Simulation summary

Q: What does r2SCAN+D4 give for (SBr2)(POBr3) (space group P-1)?
A: The magnetic moment is 0.0 μB/atom.

Q: What does r2SCAN meta-GGA give for TaRe3 (space group Fm-3m)?
A: The volume is 15 Å³/atom.

Task: estimate the r2SCAN meta-GGA result for CsAgTe (space group P63/mmc).
Answer: formation energy -0.8 eV/atom

Task: estimate the HSEsol result for KTaBr3Cl3 (space group R3m).
Answer: calculated least direct gap 3.02 eV, calculated band gap with spin-orbit coupling 2.88 eV, density 3.50 g/cm³ and energy above competing phases 13 meV/atom

Q: What does PBE0 give for Li2BeGeO4 (space group I-4)?
A: The volume is 9 Å³/atom.

Task: estimate the DFT (PBE) result for SeS2 (space group C2) (no spin).
Answer: calculated band gap 2.0 eV

Task: estimate the r2SCAN meta-GGA result for AgCuF3 (space group C2/c).
Answer: magnetic moment 0.0 μB/atom

Task: estimate the LAK result for Cs4Ba3Mg10P10 (space group R-3m).
Answer: volume 29 Å³/atom